decomposition of surface-bound O3 to surface-bound O2 and O on Rh(111) already carrying 6.0 O adatoms per nm², slab area 1.01 × 10⁻¹⁴ cm² per cell by r²SCAN+rVV10//rev-vdW-DF2 (remark: the same calculation in rev-vdW-DF2 missed its lab check on clean surfaces' barriers; the slab's lower magnetic state isn't used) → reverse activation barrier from the separately adsorbed products 2.39 eV, energy of the transition state relative to the gas-phase reactant -2.59 eV
reaction Ni(Cp)* → Ni* + (Cp)* on Al/Ni-terminated NiAl(110) precovered with 12.8 Al per nm², slab area 0.94 × 10⁻¹⁴ cm² per cell by r²SCAN+rVV10//rev-vdW-DF2 (remark: the same calculation in rev-vdW-DF2 missed its lab check on clean surfaces' barriers; the surface itself rearranges; the barrier may be too high, as the path starts above the reactants' lowest state; the saddle is mainly another motion than the bond's breaking) → reverse activation barrier from the separately adsorbed products 1.28 eV
dissociation of adsorbed O2 into 2 O adatoms on Ir(111) at an acetylacetonate coverage of 3.1 nm⁻², 1.61 nm² cell, acac: acetylacetonate by r²SCAN+rVV10//rev-vdW-DF2 (remark: the same calculation in rev-vdW-DF2 missed its lab check on clean surfaces' barriers; the layer rearranges into a lower form than its reference; the layer has a lower arrangement that the search missed; the barrier may be far too high, as the path may not begin at the reactant's lowest pose; counts from the reactant's rearranged layer; the top may be too high, as its layer is in a higher form than the reactant's; the search may have missed a lower arrangement of the layer) → reverse activation barrier from the separately adsorbed products 2.80 eV
decomposition of SiHCl3* to SiCl3* + H* over silicon-terminated tetragonal MoSi2(112) with preadsorbed oxygen (12.1 atoms/nm²), slab area 1.24 × 10⁻¹⁴ cm² per cell by optB88-vdW//rev-vdW-DF2 (remark: the same calculation in rev-vdW-DF2 missed its lab check on clean surfaces' barriers; the surface itself rearranges; the layer rearranges into a lower form than its reference; the layer has a lower arrangement that the search missed; may include a further rebuilding of the surface; only an estimate, as no saddle converged) → reverse activation barrier from the separately adsorbed products 1.23 eV
the reaction H2* → 2 H* on Ru(0001) precovered with 2.5 chd per nm², 1.59 nm² cell, chd: 1,3-cyclohexadiene by RPBE//rev-vdW-DF2 → reverse activation barrier from the separately adsorbed products 0.67 eV, energy of the transition state relative to the gas-phase reactant 0.02 eV
the reaction CH3* → CH2* + H* on Al-terminated RuAl(100) precovered with 5.6 CH3 per nm², 1.07 nm² cell by RPBE//rev-vdW-DF2 → reverse activation barrier from the separately adsorbed products 0.97 eV, energy of the transition state less that on the clean surface, both relative to the gas 0.39 eV
the reaction H2* → 2 H* on Mo(110) precovered with 7.1 F per nm², 1.12 nm² cell by RPBE//rev-vdW-DF2 (remark: the saddle has no imaginary mode on a rigid slab; the saddle is mainly another motion than the bond's breaking) → reverse activation barrier from the separately adsorbed products 0.90 eV, energy of the transition state relative to the gas-phase reactant 0.31 eV, energy of the transition state less that on the clean surface, both relative to the gas 0.45 eV
reaction HCl* → Cl* + H* on Al-terminated θ-CuAl2(001) precovered with 9.6 Cl per nm², slab area 1.46 × 10⁻¹⁴ cm² per cell by optB88-vdW//rev-vdW-DF2 (remark: the same calculation in rev-vdW-DF2 missed its lab check on clean surfaces' barriers; the surface itself rearranges; an adsorbed state may be short-lived; the layer has a lower arrangement that the search missed; may include a further rebuilding of the surface) → reverse activation barrier from the separately adsorbed products 1.75 eV
reaction Sc(cyclo[CCHCHCHCH])* → Sc* + cyclo[CCHCHCHCH]* on Al/Sc-terminated Al3Sc(111) precovered with 10.3 N per nm², slab area 1.16 × 10⁻¹⁴ cm² per cell by r²SCAN+rVV10//rev-vdW-DF2 (remark: the same calculation in rev-vdW-DF2 missed its lab check on clean surfaces' barriers; the surface itself rearranges; the barrier may be far too high, as the path may not begin at the reactant's lowest pose; the saddle has no imaginary mode on a rigid slab; the layer rearranges into a higher form than its reference, and a lower one may exist; may include a further rebuilding of the surface) → reverse activation barrier from the separately adsorbed products 1.39 eV
elementary step SiClF* → SiCl* + F* on the Si termination of C54-TiSi2(111) at 17.6 nm⁻² Si precoverage, slab area 1.36 × 10⁻¹⁴ cm² per cell by r²SCAN+rVV10//rev-vdW-DF2 (remark: the same calculation in rev-vdW-DF2 missed its lab check on clean surfaces' barriers; the surface itself rearranges; the layer rearranges into a lower form than its reference; an adsorbed state may be short-lived; the layer has a lower arrangement that the search missed; the search may have missed a lower arrangement of the layer) → reverse activation barrier from the separately adsorbed products 0.85 eV
reaction dmap* → CH3N(CH3)CH2C(CH3)O* + H* on Ni/Si-terminated NiSi(111) precovered with 10.4 O per nm², 1.16 nm² cell, dmap: 1-dimethylamino-2-propoxide by rev-vdW-DF2 (remark: this method missed its lab check on clean surfaces' barriers; the surface itself rearranges; the layer rearranges into a lower form than its reference; the layer has a lower arrangement that the search missed; the search may have missed a lower arrangement of the layer; may include a further rebuilding of the surface) → reverse activation barrier from the separately adsorbed products 1.81 eV
reaction CHC* → CH* + C* on Co/Si-terminated CoSi(100) precovered with 12.8 Si per nm², slab area 1.17 × 10⁻¹⁴ cm² per cell by optB88-vdW//rev-vdW-DF2 (remark: the same calculation in rev-vdW-DF2 missed its lab check on clean surfaces' barriers; the surface itself rearranges; the barrier may be too high, as the path starts above the reactants' lowest state; the products may have a lower form, or attract) → reverse activation barrier from the separately adsorbed products 0.78 eV
elementary step Si3H8* → SiH3SiH2* + SiH3* over the Si termination of CoSi2(111) covered by an additional 16.1 Si atoms per nm², slab area 1.12 × 10⁻¹⁴ cm² per cell by RPBE//rev-vdW-DF2 → reverse activation barrier from the separately adsorbed products 2.20 eV, energy of the transition state relative to the gas-phase reactant 1.43 eV, energy of the transition state less that on the clean surface, both relative to the gas 0.18 eV